DFT results

| compound | space group | system | theory | remark | transition level above valence band (+1/-1) [eV] | transition level below conduction band (+1/-1) [eV] |
|---|---|---|---|---|---|---|
| SmCsSiS4 | P212121 | F_S defect, 4a (0.05, 0.51, 0.09) | HSE06 | 4f levels left out | 2.89 | 0.93 |